DFT results

1. Cu(100) (clean surface), ordered monolayer of the alkyne C20H38 (R-C≡CH → RCC* + ½ H2, R = octadecyl), Γ = 5.26 molecules nm⁻², 2/cell: optB88-vdW on rev-vdW-DF2 geometries (remark: this kind of calculation missed its lab check; such changes were mostly too negative; noisy by about 0.05 eV) work function difference (coated minus uncoated) -1.93 eV
2. bare monoclinic HfO2(-111) substrate, ordered monolayer of the carboxylic acid C13H10O2 (R-COOH → RCOO* + H*, R = biphenyl-4-yl, H* on a surface anion), Γ = 2.29 molecules nm⁻², 1/cell: BEEF-vdW on rev-vdW-DF2 geometries (remark: this kind of calculation missed its lab check; such changes were mostly too negative) work function change upon coating (vacuum level shift, no band bending) -1.48 eV
3. low-cristobalite SiO2(101) with single (non-geminal) silanols at an areal density of 4.9 nm⁻², ordered monolayer of the aminosilane C16H34F3NSi (O-H* + R-SiMe2(NMe2) → O-SiMe2R* + HNMe2, R = 12,12,12-trifluorododecyl), Γ = 2.45 molecules nm⁻², 2/cell: r2SCAN+rVV10 on rev-vdW-DF2 geometries (remark: this kind of calculation missed its lab check; such changes were mostly too negative) work function change upon coating (vacuum level shift, no band bending) -0.45 eV
4. bare Cu2O(111), ordered monolayer of the carboxylic acid C7H5F9O2 (R-COOH → RCOO* + H*, R = 1H,1H,2H,2H-perfluorohexyl, H* on a surface anion), 1.61 molecules per nm², 1 per cell: r2SCAN+rVV10 on rev-vdW-DF2 geometries (remark: this kind of calculation missed its lab check; such changes were mostly too negative; a non-stoichiometric surface may be more stable; includes a rearrangement of the surface) work function change upon coating (vacuum level shift, no band bending) -0.59 eV
5. bare W(110), ordered monolayer of the alkyne C12H5F17 (R-C≡CH → RCC* + ½ H2, R = 1H,1H,2H,2H-perfluorodecyl), 2.83 molecules per nm², 1 per cell: BEEF-vdW on rev-vdW-DF2 geometries (remark: this kind of calculation missed its lab check; such changes were mostly too negative) work function difference (coated minus uncoated) 0.43 eV
6. bare Ta(110), ordered monolayer of the carboxylic acid C13H26O2 (R-COOH → RCOO* + ½ H2, R = dodecyl), 3.72 molecules per nm², 2 per cell: rev-vdW-DF2 (remark: this kind of calculation missed its lab check; such changes were mostly too negative; a carboxylate has bent over, and binds through its carbon too) work function difference (coated minus uncoated) -1.37 eV
7. bare monoclinic ZrO2(-111), ordered monolayer of the carboxylic acid C19H38O2 (R-COOH → RCOO* + H*, R = octadecyl, H* on a surface anion), 2.25 molecules per nm², 1 per cell: rev-vdW-DF2 (remark: this kind of calculation missed its lab check; such changes were mostly too negative) work function change upon coating (vacuum level shift, no band bending) -1.21 eV
8. bare (0001)-oriented α-Al2O3 substrate, ordered monolayer of the carboxylic acid C12H22O2 (R-COOH → RCOO* + H*, R = undec-10-enyl, H* on a surface anion), Γ = 3.41 molecules nm⁻², 2/cell: rev-vdW-DF2 (remark: this kind of calculation missed its lab check; such changes were mostly too negative) work function change upon coating (vacuum level shift, no band bending) -0.57 eV
9. bare TiN(100) surface, ordered monolayer of the amine C6H7N (R-NH2 → RNH2*, R = phenyl), Γ = 4.48 molecules nm⁻², 2/cell: optB88-vdW on rev-vdW-DF2 geometries (remark: this kind of calculation missed its lab check; such changes were mostly too negative; noisy by about 0.05 eV) work function difference (coated minus uncoated) -0.98 eV
10. bare rutile TiO2(110), ordered monolayer of the thiol C18H38S (R-SH → RS* + H*, R = octadecyl, H* on a surface anion), Γ = 5.23 molecules nm⁻², 2/cell: rev-vdW-DF2 (remark: this kind of calculation missed its lab check; sensitive to the slab's thickness; such changes were mostly too negative; not every molecule is bonded to the surface; protons moved, so the layer isn't quite the equation's product) work function change upon coating (vacuum level shift, no band bending) -0.92 eV
11. 2×1 reconstruction of Ge(100) with one H at each end of every dimer, ordered monolayer of the alkene C8H8 (Ge-H* + R-CH=CH2 → Ge-CH2CH2R*, R = phenyl), Γ = 3.13 molecules nm⁻², 2/cell: optB88-vdW on rev-vdW-DF2 geometries (remark: this kind of calculation missed its lab check; such changes were mostly too negative) work function change upon coating (vacuum level shift, no band bending) -0.52 eV
12. bare Mo(110), ordered monolayer of the amine C6H7N (R-NH2 → RNH2*, R = phenyl), 4.77 molecules per nm², 2 per cell: BEEF-vdW on rev-vdW-DF2 geometries (remark: this kind of calculation missed its lab check; such changes were mostly too negative) work function difference (coated minus uncoated) -2.11 eV
13. Ru(0001) (clean surface), ordered monolayer of the phosphonic acid C2H7O3P (R-PO(OH)2 → RPO3H* + ½ H2, R = ethyl), Γ = 3.17 molecules nm⁻², 1/cell: rev-vdW-DF2 (remark: this kind of calculation missed its lab check; such changes were mostly too negative) work function difference (coated minus uncoated) -2.34 eV
14. Au(111) (clean surface), ordered monolayer of the thiol C12H10S (R-SH → RS* + ½ H2, R = biphenyl-4-yl), Γ = 4.58 molecules nm⁻², 2/cell: r2SCAN+rVV10 on rev-vdW-DF2 geometries (remark: this kind of calculation missed its lab check; without the metal adatoms that real thiolates bind; such changes were mostly too negative; without the herringbone reconstruction) work function difference (coated minus uncoated) -1.32 eV
15. (0001) face of beta-Si3N4 covered with 6.0 OH and 6.0 NH per nm², ordered monolayer of the silanetriol C12H12O3Si (O-H* + R-Si(OH)3 → O-Si(OH)2R* + H2O, R = biphenyl-4-yl), Γ = 4 molecules nm⁻², 2/cell: optB88-vdW on rev-vdW-DF2 geometries (remark: this kind of calculation missed its lab check; such changes were mostly too negative; the silanes aren't cross-linked) work function change upon coating (vacuum level shift, no band bending) -2.33 eV
16. bare Co(0001), ordered monolayer of the thiol C4H10S (R-SH → RS* + ½ H2, R = butyl), 4.76 molecules per nm², 1 per cell: rev-vdW-DF2 (remark: this kind of calculation missed its lab check; such changes were mostly too negative) work function difference (coated minus uncoated) -1.90 eV